Q: What does r2SCAN meta-GGA give for a Li_Cu center in stannite Cu2HgSnTe4 (x_Li = 10%)?
A: The a-axis lattice constant is 6.277 Å, the c lattice constant is 12.41 Å, the ⟨dNN⟩ (dopant site, 4-fold coordination) is 2.728 Å and the change in average atomic volume is 0.935 %.

Task: estimate the DFT (PBEsol) result for an Al_Ge center (site 2 of 3) in orthorhombic Y2AgNi3Ge4 [C222, no. 21] (site fraction 1/12).
Answer: a-axis lattice constant 5.748 Å, cell length b 5.764 Å, c lattice constant 9.837 Å, ⟨dNN⟩ (dopant site, 4-fold coordination) 2.381 Å and change in average atomic volume -0.009 %